Calculated properties

[collision-limit rate theory on ωB97M-V//ωB97X-D3(BJ)] gas-phase protolysis Ni(tmeda)Cl2 + N2H4 → Ni(NH2NH)(tmeda)Cl + HCl, tmeda: tetramethylethylenediamine (remark: this method missed its lab check on rates; no saddle was found, and the real rate may be far lower; a ground state's spin is unsure): log10 of an upper bound on the rate constant in cm³ molecule⁻¹ s⁻¹ (100 °C, high-pressure limit) = -29.3, log10 of an upper bound on the rate constant in cm³ molecule⁻¹ s⁻¹ (200 °C, high-pressure limit) = -25.3, log10 of an upper bound on the rate constant in cm³ molecule⁻¹ s⁻¹ (300 °C, high-pressure limit) = -22.6, log10 of an upper bound on the rate constant in cm³ molecule⁻¹ s⁻¹ (400 °C, high-pressure limit) = -20.7
[collision-limit rate theory on r2SCAN-D4//ωB97X-D3(BJ)] gas-phase ligand exchange Nb((CH3)3CN)(N(CH3)2)3 + Al(CH3)3 → Nb((CH3)3CN)(N(CH3)2)2(CH3) + Al(N(CH3)2)(CH3)2 (remark: not checked against measurements; no saddle was found, and the real rate may be far lower; the pair may be trapped as a complex): log10 of an upper bound on the rate constant in cm³ molecule⁻¹ s⁻¹ (100 °C, high-pressure limit) = -9.6, log10 of an upper bound on the rate constant in cm³ molecule⁻¹ s⁻¹ (200 °C, high-pressure limit) = -9.6, log10 of an upper bound on the rate constant in cm³ molecule⁻¹ s⁻¹ (300 °C, high-pressure limit) = -9.5, log10 of an upper bound on the rate constant in cm³ molecule⁻¹ s⁻¹ (400 °C, high-pressure limit) = -9.5
[collision theory for hard spheres 5 Å across] gas-phase ligand exchange Nb((CH3)3CN)(N(CH3)2)3 + AlCl3 → Nb((CH3)3CN)(N(CH3)2)2Cl + Al(N(CH3)2)Cl2 (remark: not checked against measurements; no saddle was found, and the real rate may be far lower; the pair may be trapped as a complex): log10 of an upper bound on the rate constant in cm³ molecule⁻¹ s⁻¹ (100 °C, high-pressure limit) = -9.6, log10 of an upper bound on the rate constant in cm³ molecule⁻¹ s⁻¹ (200 °C, high-pressure limit) = -9.6, log10 of an upper bound on the rate constant in cm³ molecule⁻¹ s⁻¹ (300 °C, high-pressure limit) = -9.5, log10 of an upper bound on the rate constant in cm³ molecule⁻¹ s⁻¹ (400 °C, high-pressure limit) = -9.5
[collision-limit rate theory on PW6B95-D3(BJ)//ωB97X-D3(BJ)] metathesis reaction ScBr3 + Al(CH3)2Cl → ScBr2Cl + Al(CH3)2Br in the gas phase (remark: not checked against measurements; no saddle was found, and the real rate may be far lower; the pair may be trapped as a complex): log10 of an upper bound on the rate constant in cm³ molecule⁻¹ s⁻¹ (100 °C, high-pressure limit) = -9.8, log10 of an upper bound on the rate constant in cm³ molecule⁻¹ s⁻¹ (200 °C, high-pressure limit) = -9.7, log10 of an upper bound on the rate constant in cm³ molecule⁻¹ s⁻¹ (300 °C, high-pressure limit) = -9.7, log10 of an upper bound on the rate constant in cm³ molecule⁻¹ s⁻¹ (400 °C, high-pressure limit) = -9.6
[collision theory for hard spheres 5 Å across] metathesis reaction MoBr4 + AlH(CH3)2 → MoHBr3 + Al(CH3)2Br in the gas phase (remark: not checked against measurements; no saddle was found, and the real rate may be far lower): log10 of an upper bound on the rate constant in cm³ molecule⁻¹ s⁻¹ (100 °C, high-pressure limit) = -9.5, log10 of an upper bound on the rate constant in cm³ molecule⁻¹ s⁻¹ (200 °C, high-pressure limit) = -9.5, log10 of an upper bound on the rate constant in cm³ molecule⁻¹ s⁻¹ (300 °C, high-pressure limit) = -9.4, log10 of an upper bound on the rate constant in cm³ molecule⁻¹ s⁻¹ (400 °C, high-pressure limit) = -9.4
[collision-limit rate theory on PW6B95-D3(BJ)//ωB97X-D3(BJ)] metathesis reaction BF3 + AlCl3 → BClF2 + AlCl2F in the gas phase (remark: not checked against measurements; no saddle was found, and the real rate may be far lower): log10 of an upper bound on the rate constant in cm³ molecule⁻¹ s⁻¹ (100 °C, high-pressure limit) = -14.5, log10 of an upper bound on the rate constant in cm³ molecule⁻¹ s⁻¹ (200 °C, high-pressure limit) = -13.2, log10 of an upper bound on the rate constant in cm³ molecule⁻¹ s⁻¹ (300 °C, high-pressure limit) = -12.3, log10 of an upper bound on the rate constant in cm³ molecule⁻¹ s⁻¹ (400 °C, high-pressure limit) = -11.7
[collision-limit rate theory on r2SCAN-D4//ωB97X-D3(BJ)] metathesis reaction HfF4 + AlI3 → HfF3I + AlFI2 in the gas phase (remark: not checked against measurements; no saddle was found, and the real rate may be far lower; the pair may be trapped as a complex): log10 of an upper bound on the rate constant in cm³ molecule⁻¹ s⁻¹ (100 °C, high-pressure limit) = -9.8, log10 of an upper bound on the rate constant in cm³ molecule⁻¹ s⁻¹ (200 °C, high-pressure limit) = -9.8, log10 of an upper bound on the rate constant in cm³ molecule⁻¹ s⁻¹ (300 °C, high-pressure limit) = -9.7, log10 of an upper bound on the rate constant in cm³ molecule⁻¹ s⁻¹ (400 °C, high-pressure limit) = -9.7
[collision-limit rate theory on PBE0-D3(BJ)//ωB97X-D3(BJ)] protolysis reaction Al(CH3)2Cl(g) + HN(CH3)2(g) → Al(N(CH3)2)(CH3)2(g) + HCl(g) (remark: the same calculation in ωB97M-V missed its lab check on rates; no saddle was found, and the real rate may be far lower; the pair may be trapped as a complex): log10 of an upper bound on the rate constant in cm³ molecule⁻¹ s⁻¹ (100 °C, high-pressure limit) = -21.8, log10 of an upper bound on the rate constant in cm³ molecule⁻¹ s⁻¹ (200 °C, high-pressure limit) = -19.5, log10 of an upper bound on the rate constant in cm³ molecule⁻¹ s⁻¹ (300 °C, high-pressure limit) = -18.0, log10 of an upper bound on the rate constant in cm³ molecule⁻¹ s⁻¹ (400 °C, high-pressure limit) = -16.9
[collision-limit rate theory on ωB97M-V//ωB97X-D3(BJ)] metathesis reaction CuCl + BH3 → CuH + BH2Cl in the gas phase (remark: not checked against measurements; no saddle was found, and the real rate may be far lower): log10 of an upper bound on the rate constant in cm³ molecule⁻¹ s⁻¹ (100 °C, high-pressure limit) = -12.1, log10 of an upper bound on the rate constant in cm³ molecule⁻¹ s⁻¹ (200 °C, high-pressure limit) = -11.4, log10 of an upper bound on the rate constant in cm³ molecule⁻¹ s⁻¹ (300 °C, high-pressure limit) = -11.0, log10 of an upper bound on the rate constant in cm³ molecule⁻¹ s⁻¹ (400 °C, high-pressure limit) = -10.7
[collision-limit rate theory on PW6B95-D3(BJ)//ωB97X-D3(BJ)] the gas-phase ligand exchange NbCl5 + BH3 → NbHCl4 + BH2Cl (remark: not checked against measurements; no saddle was found, and the real rate may be far lower): log10 of an upper bound on the rate constant in cm³ molecule⁻¹ s⁻¹ (100 °C, high-pressure limit) = -9.3, log10 of an upper bound on the rate constant in cm³ molecule⁻¹ s⁻¹ (200 °C, high-pressure limit) = -9.2, log10 of an upper bound on the rate constant in cm³ molecule⁻¹ s⁻¹ (300 °C, high-pressure limit) = -9.2, log10 of an upper bound on the rate constant in cm³ molecule⁻¹ s⁻¹ (400 °C, high-pressure limit) = -9.1
[collision-limit rate theory on PBE0-D3(BJ)//ωB97X-D3(BJ)] gas-phase protolysis Co(acac)2 + N2H4 → Co(NH2NH)(acac) + Hacac, Hacac: acetylacetone (enol), acac: acetylacetonate (remark: the same calculation in ωB97M-V missed its lab check on rates; no saddle was found, and the real rate may be far lower; a ground state's spin is unsure): log10 of an upper bound on the rate constant in cm³ molecule⁻¹ s⁻¹ (100 °C, high-pressure limit) = -26.1, log10 of an upper bound on the rate constant in cm³ molecule⁻¹ s⁻¹ (200 °C, high-pressure limit) = -22.0, log10 of an upper bound on the rate constant in cm³ molecule⁻¹ s⁻¹ (300 °C, high-pressure limit) = -19.4, log10 of an upper bound on the rate constant in cm³ molecule⁻¹ s⁻¹ (400 °C, high-pressure limit) = -17.5
[collision theory for hard spheres 5 Å across] metathesis reaction GaF3 + AlCl3 → GaClF2 + AlCl2F in the gas phase (remark: not checked against measurements; no saddle was found, and the real rate may be far lower; the pair may be trapped as a complex): log10 of an upper bound on the rate constant in cm³ molecule⁻¹ s⁻¹ (100 °C, high-pressure limit) = -9.6, log10 of an upper bound on the rate constant in cm³ molecule⁻¹ s⁻¹ (200 °C, high-pressure limit) = -9.5, log10 of an upper bound on the rate constant in cm³ molecule⁻¹ s⁻¹ (300 °C, high-pressure limit) = -9.5, log10 of an upper bound on the rate constant in cm³ molecule⁻¹ s⁻¹ (400 °C, high-pressure limit) = -9.4